Simulation summary

Crystal & Symmetry & Theory & Calculated band gap [eV] & experiment \\
\hline
β-lithium antimonide & - & HSE06 & 1.19 & band gap = 1.25 eV (β) \\
Al1 Ba1 Ca1 F7 & P$\bar{4}$2$_{1}$m & HSE06 & 7.91 & - \\